{"compound": "the reaction ScCp3* → ScCp2* + (Cp)* on Al/Sc-terminated Al3Sc(111) precovered with 6.9 H per nm²", "system": "2.03 nm² cell", "method": "rev-vdW-DF2", "remark": "this method missed its lab check on clean surfaces' barriers; the surface itself rearranges; the search may have missed a lower arrangement of the layer; any barrier to entering the layer is left out; only an estimate, as no saddle converged", "transition-state energy referenced to the vapor-phase reactant [eV]": -0.79}
{"compound": "amorphous In-Ga oxide (In:Ga = 1:5)", "system": "O atom (bonded to 2 In and 2 Ga at 1.88 to 2.42 Å), defect-free, quenched sample 6", "method": "HSE06 on r2SCAN geometries", "remark": "such values missed their lab check; a learned potential made the glass", "nuclear quadrupole coupling constant C_Q of ¹⁷O [MHz]": 3.61}
{"compound": "NH3* + Br* → NH2* + HBr* on W(110)", "method": "r2SCAN+rVV10//rev-vdW-DF2", "remark": "not checked against measurements", "energy change of the surface reaction, each species adsorbed on its own [eV]": 1.79}
{"compound": "isolated slab with 8 metal-atom layers built from bulk P42/nmc HfO2 in the (100) orientation", "system": "Miller indices referred to a 3.6 × 3.6 × 5.2 Å cell, NH substituted for O, 1 per 37 Å² surface cell on each side", "method": "r2SCAN+rVV10", "remark": "not checked against measurements; it may have no barrier to the lower form; sensitive to the arrangement of H; only metastable; the k-mesh can miss a band edge", "bulk-referenced electron affinity (average of the two surfaces) [eV]": 1.36}
{"compound": "amorphous InGaZnO_x (In/Ga/Zn molar ratio 2/1/2)", "system": "Zn atom (bonded to 4 O; 2.77 Å from the defect) at an O vacancy holding two H (charge +2; as one H on metal and a hydroxyl; the missing O was bonded to 2 In and 1 Zn; nearest metals In at 1.8 Å, Zn at 2.5 Å, Zn at 2.7 Å, In at 2.8 Å and Zn at 3.2 Å)", "method": "LAK on r2SCAN geometries", "remark": "such values missed their lab check; a learned potential made the glass; the structure isn't a minimum in HSE06; includes a lasting rearrangement of the glass", "QCC C_Q for Zn-67 [MHz]": -22.5}
{"compound": "P_Si–H complex near the SiO2/Si(001) interface (model 3)", "system": "depth in Si = 3.4 Å, relative to interface 1", "method": "HSE06", "remark": "one site in one model; a metastable level; this method missed its lab check", "+2/+1 CTL with respect to the VBM of Si [eV]": 0.54}
{"compound": "ScAl", "space_group": "Pm-3m", "system": "free-standing 0.72 nm thick (110) film, conduction along [001] at 300 K, 3 atomic planes thick", "method": "PBEsol on rescaled r2SCAN geometries", "remark": "not checked against measurements", "ballistic Landauer conductance per width [G₀/nm]": 6.43, "G_ballistic/A [×10¹⁵ S/m²]": 0.702, "(G_bal/A)/(G_bal/A)_bulk": 1.89, "conductivity relative to bulk at the same constant relaxation time": 1.40}
{"compound": "clean Cu(100)", "system": "O atom (bonded to C; one of 4 alike) of intact adsorbed Mo(CO)6, θ = 0.99 nm⁻²", "method": "r2SCAN ΔSCF on r2SCAN+rVV10 geometries", "remark": "not checked against measurements; at best metastable, as a reacted form is lower", "O 1s XPS chemical shift (work function of the adsorbate-free surface added) from O bound to C in gas-phase molybdenum hexacarbonyl [eV]": -2.45, "initial-state part of the O 1s shift (relative to O bonded to C in gaseous hexacarbonylmolybdenum, after adding the adsorbate-free surface's work function) [eV]": 0.00, "final-state (screening) part of the O 1s shift (relative to O bonded to C in gaseous hexacarbonylmolybdenum, after adding the adsorbate-free surface's work function) [eV]": -2.45}
{"compound": "reaction Rh(cod)(Cp)* → Rh(Cp)* + cod* on Rh(211) precovered with 7.9 O per nm²", "system": "1.78 nm² cell, cod: 1,5-cyclooctadiene", "method": "r2SCAN+rVV10//rev-vdW-DF2", "remark": "the same calculation in rev-vdW-DF2 missed its lab check on clean surfaces' barriers; DFT didn't follow the whole path; the slab's lower magnetic state isn't used; the clean surface's value is doubtful; it binds differently on the clean surface", "ΔETS relative to the clean surface (gas-phase reference for both) [eV]": 3.02}
{"compound": "theta-Al2O3", "system": "defect pair of a nitrogen substitutional on oxygen and a magnesium substitutional on aluminum (NO–MgAl), lowest-energy configuration for each charge state", "method": "DD-r2SCAN", "remark": "not checked against measurements", "Ω_rel at q = 0 [Å3]": 8.1, "slope of the defect formation energy versus biaxial strain in the (001) plane (tensile positive) for charge state 0 [meV/%]": -354, "strain derivative of the defect formation energy under uniaxial tension along [100], charge state 0 [meV/%]": -165}
{"compound": "zinc blende GaP", "space_group": "F-43m", "system": "defect pair of the phosphorus vacancy and a silicon substitutional on gallium (VP–SiGa), charge +1, spin 1/2, about Cs symmetry, nucleus: P with 4 Ga at 2.35 to 2.38 Å, 5.89 Å from the atom with the most spin, mean of 2 alike", "method": "HSE06", "remark": "this charge is never the stable one", "Voronoi atomic spin population ρ [electrons]": 0.042, "s contribution to the site's PAW-sphere spin magnetisation [electrons]": 0.004, "net p-electron spin within the atom's projector augmented-wave sphere [electrons]": 0.022, "atomic d spin population ρd (PAW sphere) [electrons]": 0.001}
{"compound": "bare VN(100)", "system": "recoil ejection of N from the surface, kick along the outward normal to the N atom, which has 5 N-V bonds to the surface and lies 0.09 Å below the highest atom, 0.67 nm² cell at 0 K, one trajectory after a recoil of 8.088 eV", "method": "r2SCAN molecular dynamics", "highest force resisting the escape of N from the surface [eV/Å]": 4.60, "nitrogen height increase Δh at peak force [Å]": 1.25, "angle between the flight direction and the surface normal as the N comes clear [degrees]": 9, "tangential kinetic energy of the nitrogen atom as it breaks free of the surface [eV]": 0.01, "total kinetic energy of the slab atoms at the moment the N comes clear [eV]": 0.38, "maximum displacement magnitude among slab atoms when the N recoil has just cleared the surface [Å]": 0.16}
{"compound": "P_Sc at the Al3Sc(111)//Ti(0001) CSL interface", "system": "interfacial solute density of one atom per 0.87 nm², 1:4 surface cells in coincidence at 0°, titanium layer strained by -1.6% and -1.6%", "method": "PBEsol", "remark": "the same calculation in r2SCAN missed its lab check; an idealized interface, with no sites tried inside the Ti; the conductor would break within itself first", "change in ideal work of separation per segregant atom, Rice-Wang thermodynamic model, segregant on the Ti fracture surface (negative if embrittling) [eV]": -0.13}
{"compound": "gas-phase dissociation TeCl(OSiMe3)⁺ → TeCl + OSiMe3⁺ (rearranged)", "method": "ωB97M-V//ωB97X-D3(BJ)", "remark": "not checked against measurements", "ΔE of dissociation at 0 K [eV]": 0.78}
{"compound": "HfZrO4", "space_group": "Pc", "system": "manganese substitutional on hafnium (MnHf), polar orthorhombic phase, Hf and Zr in alternate (001) planes, charge -1, spin 2, about C1 symmetry, nucleus: O with 1 Mn at 1.93 Å, 1 Hf at 2.14 Å and 1 Zr at 2.19 Å, 1.93 Å from the atom with the most spin", "method": "HSE06", "¹⁷O isotropic hyperfine coupling constant [MHz]": 0.93, "A_dip(¹⁷O) (A∥ = A_iso + 2A_dip) [MHz]": 2.36, "¹⁷O NQCC [MHz]": -3.75, "EFG asymmetry parameter η": 0.76, "Voronoi atomic spin population ρ [electrons]": 0.003, "s contribution to the site's PAW-sphere spin magnetisation [electrons]": -0.001}
{"compound": "single interstitial Ru atom in a-Hf2Si2O5N2", "system": "charge state +1, averaged over cells", "method": "r²SCAN", "remark": "not checked against measurements; a learned potential made the glass; a lower path may be missing; an electronic state is unsure", "energy barrier to migrate 10 Å from the most stable site [eV]": 2.32}